Simulation summary

Task: estimate the r2SCAN ΔSCF on r2SCAN+rVV10 geometries result for a C atom (bonded to H and 2 C; the 2nd highest in binding energy of 3 such; one of 6 alike) of gaseous triphenylbismuth (BiPh3) (isolated molecule) (remark: its lab check passed, but lacked some of these elements).
Answer: C 1s binding energy (referenced to the vacuum level, calibrated to one measured line) 289.89 eV, ΔBE(C 1s) vs. gas-phase CH4 (reference C bonded to 4 H) -0.95 eV, initial-state contribution to the C 1s core-level shift relative to C bonded to 4 H in gas-phase CH4 0.73 eV and final-state relaxation contribution to the C 1s chemical shift from carbon bonded to 4 hydrogen atoms in the free CH4 molecule -1.68 eV

Task: estimate the RPA@PBEsol//r2SCAN+rVV10 result for OH adsorbate on a clean TiN(100) substrate (coverage 0.86 per nm², intact) (remark: not checked against measurements).
Answer: electronic adsorption energy ΔE_ads, exothermic negative -3.58 eV

Task: estimate the BEEF-vdW on rescaled rev-vdW-DF2 geometries result for subsurface interstitial H under the Rh(111) surface (the most weakly bound atom of an adsorbed layer of 14.2 H atoms/nm² (8 per cell), with the others left on the surface, most stable site up to 2.15 Å deep) (remark: the same calculation in rev-vdW-DF2 missed its lab check on pure metals).
Answer: ΔE vs. H(ads) 0.60 eV

Q: What does PBEsol + Boltzmann transport give for D022 Al3Hf(112) with one adsorbed N atom per cell (116 Å² surface cell) (remark: the same calculation in r2SCAN missed its lab check on pure metals)?
A: The 1 - p (0 for a specular surface) is 0.895, the surface-scattering contribution to the resistivity–thickness product per surface, thick-film limit, averaged over current directions is 23.65 μΩ cm nm, the Δρ·d per surface, thick-film limit, I ∥ [11-1] is 29.92 μΩ cm nm, the Δρ·d per surface, thick-film limit, I ∥ [1-10] is 17.41 μΩ cm nm, the cross section for diffuse scattering per defect is 21.1 Å² and the defect contribution to resistivity times film thickness, relative to the clean surface and normalized to 1 defect/nm² is 5.57 μΩ cm nm.

Q: What does r2SCAN give for an In atom (bonded to 5 O; 3.39 Å from the defect) at interstitial H (charge -1; as H on metal; nearest metals In at 1.8 Å, In at 2.9 Å, Zn at 3.3 Å, In at 3.4 Å and Zn at 3.5 Å) in amorphous InGaZnO4 of low density (5.24 g/cm³) (remark: such values missed their lab check, which had only other elements; a learned potential made the glass; usually not the lowest form at this charge)?
A: The C_Q (e²qQ/h) of ¹¹⁵In is -168 MHz and the EFG tensor asymmetry is 0.70.

Q: What does r2SCAN with HSE06 band edges give for N on O's site in ceria (CeO2) (Fm-3m) (remark: r2SCAN misplaces the host's 4f levels; an unsure finite-size correction; the host's gap may be too narrow; this method missed its lab check)?
A: The ε(+5/+4) − Ev is 1.08 eV and the Ec − ε(+5/+4) is 2.55 eV.

Task: estimate the PBEsol result for phosphorus on the Ni sublattice at the Σ3 (112)[1-10] symmetric tilt grain boundary in NiAl with the CsCl structure (1.24 solute atoms per nm²) (remark: not checked against measurements).
Answer: ΔE_seg, most stable site, referenced to the like site in bulk NiAl (negative for binding) -0.76 eV

Task: estimate the r2SCAN+rVV10 result for the reaction Si-H + HF → Si-F + H2 of one molecule with one Si-H bond in hydrogenated amorphous silicon carbide (SiC:H) with 42% H (modelled as Si40C44H60) (mean over 3 typical bonds) (remark: barely checked against measurements; the glass is a bond-switching model; probably about 0.2 eV too low, to judge by coupled cluster on molecules).
Answer: barrier height ΔE‡ relative to the infinitely separated molecule and glass 1.31 eV and activation energy relative to the molecule's lowest-energy state next to the bond 1.70 eV

Task: estimate the rev-vdW-DF2 result for RuO(dmpd) adsorbed on Ru(10-15) (dmpd: 2,4-dimethylpentadienyl).
Answer: shortest bond from adsorbate Ru to surface Ru 2.43 Å, d_min(C–Ru), adsorbate C to surface Ru 2.12 Å, d_min(O–Ru), adsorbate O to surface Ru 1.98 Å, longest carbon-carbon bond length in the adsorbate 1.52 Å, longest intra-adsorbate Ru-C bond length 2.26 Å and intramolecular Ru–O bond length of the adsorbed species 2.04 Å

Q: What does a collision-limit estimate on r2SCAN-D4//PBE0-D3(BJ) give for the gas-phase reaction In(dmap) → In + dmap (dmap: 1-dimethylamino-2-propoxo) (remark: not checked against measurements; spin-orbit coupling is treated only roughly)?
A: The upper bound on log10(k∞/s⁻¹) at 200 °C is -20.9, the upper bound on log10(k∞/s⁻¹) at 300 °C is -14.3 and the upper bound on log10(k∞/s⁻¹) at 400 °C is -9.6.

Task: estimate the rev-vdW-DF2 result for solid Ti(C16H22N2Si)(NMe2)2 (C16H22N2Si has SMILES Cc1c(C)c(C)[c-]([Si](C)(C)[N-]c2ccccn2)c1C) (molecular crystal, space group P21/c, 4 formula units per primitive cell).
Answer: calculated density 1.263 g cm⁻³ and lattice parameter along the unique axis 16.931 Å

Q: What does optB88-vdW//rev-vdW-DF2 give for V4 Zn5 (I4/mmm, No. 139) (remark: not checked against measurements)?
A: The Gibbs free energy of formation at 200 °C (harmonic approximation) is -0.017 eV/atom, the Gibbs free energy of formation at 300 °C (harmonic approximation) is -0.011 eV/atom and the Gibbs free energy of formation at 400 °C (harmonic approximation) is -0.005 eV/atom.